DFT results

## Na<sub>2</sub>CuPd<sub>2</sub>O<sub>4</sub> (sodium copper palladium oxide) [Cm, No. 8]
r2SCAN results
remark: the magnetic order is undecided
largest atomic moment: 0.61 μB
magnetisation: 0.11 T
lead of parallel spins over the best other order: 0.0 meV per magnetic atom

## GdRh<sub>3</sub>Se (gadolinium rhodium selenide) [Pm-3m, No. 221]
r2SCAN results
largest atomic moment: 7.07 μB
magnetisation: 0.00 T
size of the spin polarisation at Fermi level: 0.0 %
lead of parallel spins over the best other order: -1 meV per magnetic atom

## NiMnO<sub>4</sub>H<sub>2</sub> [P-3m1, No. 164]
r2SCAN+rVV10 results
remark: the magnetic order is undecided
largest atomic moment: 2.98 μB
magnetisation: 0.05 T
size of the spin polarisation at Fermi level: 56 %
lead of parallel spins over the best other order: -26 meV per magnetic atom

## K<sub>2</sub>Ba<sub>2</sub>V<sub>3</sub>F<sub>12</sub> (potassium barium vanadium fluoride) [R-3, No. 148]
r2SCAN+U results
remark: the magnetic order is undecided
largest atomic moment: 2.17 μB
magnetisation: 0.12 T
lead of parallel spins over the best other order: -127 meV per magnetic atom

## LiMoO<sub>2</sub> (lithium molybdenum oxide) [R-3m, No. 166]
r2SCAN+U+rVV10 results
largest atomic moment: 1.67 μB
magnetisation: 0.00 T
lead of parallel spins over the best other order: -247 meV per magnetic atom

## Fe2Te [Cmcm]
r2SCAN+rVV10 results
remark: the magnetic order is undecided
largest atomic moment: 3.03 μB
magnetisation: 1.13 T
size of the spin polarisation at Fermi level: 41 %
lead of parallel spins over the best other order: 0.2 meV per magnetic atom

## Tl<sub>5</sub>V<sub>2</sub>Cl<sub>9</sub> (thallium vanadium chloride) [F222, No. 22]
r2SCAN+rVV10 results
largest atomic moment: 2.32 μB
magnetisation: 0.00 T
lead of parallel spins over the best other order: -209.3 meV per magnetic atom

## Fe<sub>2</sub>O<sub>2</sub>F [C2/c, No. 15]
r2SCAN results
largest atomic moment: 3.52 μB
magnetisation: 0.00 T
lead of parallel spins over the best other order: -170 meV per magnetic atom